First-principles data

InGaZnO4 with an amorphous structure, Zn atom (bonded to 5 O at 1.97 to 2.20 Å), defect-free, quenched sample 3 by r2SCAN with semicore states (remark: such values missed their lab check; a learned potential made the glass; the sign means little, as η is near 1) => C_Q(⁶⁷Zn) 11.4 MHz
gaseous MoOBr2 by PW6B95-D3(BJ)//ωB97X-D3(BJ) (remark: the singlet is spin-contaminated, so the true gap may be twice this) => singlet energy relative to the triplet 25.6 kJ/mol
single In atom on unsupported graphene with a six-carbon hole (one ring) functionalized with H, one per rim atom on all 6 rim atoms by HSE06+rVV10 on r2SCAN+rVV10 geometries (remark: the same calculation in r2SCAN+rVV10 missed its lab check) => adsorption energy at the most stable site, relative to the isolated atom (positive = bound) 1.02 eV, transition-state energy relative to the isolated atom, for passage through the sheet 1.48 eV, ΔE at the most stable site, relative to an adatom on the defect-free sheet -0.08 eV, energy at the through-sheet saddle point with respect to an adatom on the defect-free sheet 2.42 eV
amorphous HfO2 with 6.7 OH per nm², reaction [C4H4N]* + HfCl4 → Cl* + [C4H4N]HfCl3 at a full inhibitor layer of pyrrole (bound by pyrrole + OH* → C4H4N* + H2O; 3.3 per nm²), less one molecule per cell,, 1.19 nm² cell by ωB97M-V//r2SCAN+rVV10 (remark: not checked against measurements; one patch of a glass that a learned potential made; the separated products may be too high) => energy of the separated products relative to the separated reactants -0.22 eV